Computed values

PBEsol+DMFT at 600 K with a fixed double counting run on AgVF5 [C2/c], double counting: fixed, bands: pbesol, kelvin: 600 finished: minimum of the magnetic-ion character at the VBM and at the CBM (DMFT, 0 if gapless or if the gap is set by a wide band) = 0.00 %
r²SCAN+DMFT at 600 K with a fixed double counting run on Pd2V [Immm, No. 71], double counting: fixed, bands: r2scan, kelvin: 600 finished: minimum of the magnetic-ion character at the VBM and at the CBM (DMFT, 0 if gapless or if the gap is set by a wide band) = 0.00 %